Calculated properties

Task: estimate the DFT (r2SCAN) result for Rh$_{6}$Ti$_{2}$B (Fm$\bar{3}$m).
Answer: calculated band gap 0.0 eV

Q: What does optB86b-vdW give for ZrBr$_{2}$Cl (C2/m)?
A: The calculated band gap is 0.2 eV.